Simulation summary

NbSeTe in P3m1 by MS2 => density of states within about 0.4 eV of the Fermi level 0.736 states/eV per atom
AgGa4 in Ccce by DFT-PBE => density of states within about 0.4 eV of the Fermi level 0.363 states/eV per atom
CaMnSO2 in P4/mmm, at 2 GPa by revTPSS => density of states within about 0.4 eV of the Fermi level 0.240 states/eV per atom, largest spin moment on one atom 2.389 μB
Ti2VSnSe8 in P-3m1, -1.2% biaxial strain in the (0001) plane by PBE+D3(BJ) => density of states within about 0.4 eV of the Fermi level 0.411 states/eV per atom, spin polarisation near the Fermi level 30.02 %, largest spin moment on one atom 1.184 μB, energy relative to the unstrained cell 2.634 meV/atom, mean in-plane stress, positive in tension -1.628 GPa
Ti4Co7Ge3Si3 in R3m, P = 4 GPa by LAK => density of states within about 0.4 eV of the Fermi level 0.731 states/eV per atom
PbSi5C2Ge4 in Pm by optB88-vdW (remark: doubtful: it relaxed to a cell whose proportions differ from the given one's by over 8%) => density of states within about 0.4 eV of the Fermi level 0.215 states/eV per atom
ScRh6C2Se2 in Pm by LAK => density of states within about 0.4 eV of the Fermi level 0.527 states/eV per atom
Al3Ga3N4As2 in Amm2, P = 5 GPa by DFT-PBEsol => density of states within about 0.4 eV of the Fermi level 0.211 states/eV per atom
Cu2SiO4 in I4_1/amd, (001) biaxial strain, ε = +2.4% by DFT (LDA) => density of states within about 0.4 eV of the Fermi level 0.596 states/eV per atom, largest spin moment on one atom 0.000 μB
Pd5CuSn6 in P-3m1, on the lattice of Au5CuSn6 by DFT-r2SCAN => density of states within about 0.4 eV of the Fermi level 0.478 states/eV per atom
IrPt3Ni4Si8 in Pm by SCAN => density of states within about 0.4 eV of the Fermi level 0.255 states/eV per atom
MoWO5 in Cmcm by vdW-DF-cx+U => density of states within about 0.4 eV of the Fermi level 0.387 states/eV per atom